amorphous In-Ga oxide (In:Ga = 1:2), O atom (bonded to 1 In and 2 Ga at 1.90 to 2.15 Å), defect-free, quenched sample 5 by LAK on r2SCAN geometries (remark: such values missed their lab check; a learned potential made the glass) -> C_Q(¹⁷O) 2.87 MHz